Crystal, Symmetry, System, Method, Remark, Surface energy [J/m2]
Pd7Fe5(001), C2/m, -, r2SCAN, -, 1.53
CeIrAl4Si2, P4/mmm, (001) surface, r2SCAN, -, 1.15
Sc2Cu3Al5, Cmc21, (131) surface, r2SCAN, -, 1.66
Fe3Co7, C2/m, (510) surface, r2SCAN, -, 2.52
LaAu3Si2, P6/mmm, (11-21) surface, r2SCAN, perhaps lowered by a distortion, 0.62
In3Se2S2, C2/m, (201) surface, r²SCAN+rVV10, -, 0.36
MgGd3O(110), Pm-3m, -, r2SCAN, -, 0.99
Fe5B2(42-1), C2/c, -, r2SCAN, -, 2.64
Co3Fe13(221), Pm-3m, -, r2SCAN, -, 2.78
Ba3Ga4O9, P-1, (101) surface, r2SCAN, -, 0.79
double perovskite lanthanum magnesium titanate(010), -, -, r2SCAN, -, 1.26
MgCd2ZnTe4, I-4, (001) surface, r2SCAN, -, 0.45
Ga6Ir7Y4(211), Im-3m, -, r2SCAN, -, 1.66
AuCa2N(150), Cmcm, -, r2SCAN, perhaps lowered by a distortion, 0.69
Pd2BaO4(211), I4_1/a, -, r2SCAN, -, 0.97
Mg2Na3SbS6(131), C2/m, -, r2SCAN, -, 0.38
Ca6HfS8, Fm-3m, (211) surface, r2SCAN, -, 0.97
SnZr3O8(211), P-43m, -, r2SCAN, -, 1.39
ZrHfPb2O6(10-14), R3, -, r2SCAN, -, 1.18
CrTaO4, I41md, (110) surface, r2SCAN, -, 1.45
Zn2NiSeO6, C2/c, (100) surface, r²SCAN+U, -, 0.76
HgRb2AsBr6(110), Fm-3m, -, r2SCAN, -, 0.08
Zn4CdO5(10-11), P3m1, -, r2SCAN, may be polar, 1.08
double perovskite IrYSr2O6(11-3), P2_1/c, -, r2SCAN, perhaps lowered by a distortion, 1.32
wurtzite TlAs(20-21), -, -, r2SCAN, -, 0.35
CuIn2Se4, I-4, (103) surface, r²SCAN+rVV10, perhaps lowered by a distortion, 0.54
CdMg3Te4(210), P-43m, -, r2SCAN, -, 0.43
Cd4HgTe5(132), I-4, -, r²SCAN+rVV10, -, 0.35
RhFe3(111), P4/mmm, -, r2SCAN, -, 2.41
sodium niobate(11-26), R-3c, -, r2SCAN, -, 1.12
Sc5Ag3, P4/mmm, (104) surface, r2SCAN, -, 1.19
CdIn2Se2S2, F-43m, (310) surface, r²SCAN+rVV10, -, 0.62